DFT results

Ge4NH4Br, sheet by DFT-PBEsol → calculated direct gap Eg,dir 1.323 eV
HfZrGeSiO8 [I-4] by DFT-PBEsol → calculated direct gap Eg,dir 4.157 eV
cubic GaN by PBE0@PBE → calculated direct gap Eg,dir 3.658 eV [measured: band gap = 3.23 eV (cubic, 300 K)]
MgCdSn2O6 [R3, no. 146] by HSE06@PBE → calculated direct gap Eg,dir 3.196 eV
ferroelectric orthorhombic HfO2, +1% biaxial strain in the (001) plane by DFT (LDA) → calculated direct gap Eg,dir 4.425 eV [measured: unstrained HfO2 (phase not stated): smallest direct gap = 5.9 eV]
SiGe5N8 [R-3m, no. 166], +6.75% shear strain between [11-20] and [1-100] by PBE+D3 → calculated direct gap Eg,dir 1.615 eV
Zn4SSe2Te [P3m1, no. 156] by PW91 → calculated direct gap Eg,dir 0.373 eV
Ge5Si3 [Cm, no. 8], +3% uniaxial strain along [100] by HSE06@PBE → calculated direct gap Eg,dir 1.297 eV